Computed values

amorphous SiO2 with 4.1 OH per nm², reaction O-H* + AlMe2(OiPr) → O-AlMe(OiPr)* + CH4 (AlMe2(OiPr) = isopropoxodimethylaluminium) at a full inhibitor layer of bis(dimethylamino)dimethylsilane (bound by SiMe2(NMe2)2 + H* → SiC4H12N* + C2H7N; 2.1 per nm²), 1.45 nm² cell, gas at 10 Pa | transition-state theory on r2SCAN+rVV10 (remark: not checked against measurements; one patch of a glass that a learned potential made; the slab has a lower form; with estimated vibrations) | log10 of the prefactor of the reaction from the adsorbed state in s⁻¹ (250 °C): 13.9 | log10 of the rate constant of the reaction from the adsorbed state in s⁻¹ (250 °C): 1.6
non-crystalline InGaZnO4 with 6.9 surface OH per nm², reaction O-AlMeCl* + H2O → O-AlCl(OH)* + CH4 (co-reactant's ligand exchange; following O-H* + AlMe2Cl → O-AlMeCl* + CH4; the grafted Al is bonded to one O and one OH of the surface), 1.16 nm² simulation cell | transition-state theory on rev-vdW-DF2//r2SCAN+rVV10 (remark: r2SCAN+rVV10 missed its lab check on barriers; a higher saddle may lie on the way; one patch of a glass that a learned potential made; other bonds change too; the barrier may be largely the molecule's release from another site) | log10 of the rate of crossing the barrier in s⁻¹ (from the gas at 1 Torr, per free site, 100 °C): -3.4 | log10 of the rate of crossing the barrier in s⁻¹ (from the gas at 1 Torr, per free site, 200 °C): -2.3 | log10 of the rate of crossing the barrier in s⁻¹ (from the gas at 1 Torr, per free site, 300 °C): -1.5 | log10 of the rate of crossing the barrier in s⁻¹ (from the gas at 1 Torr, per free site, 400 °C): -0.9 | log10 of the rate constant of crossing the barrier in s⁻¹ (from the adsorbed state, 100 °C): -2.2 | log10 of the rate constant of crossing the barrier in s⁻¹ (from the adsorbed state, 200 °C): 1.0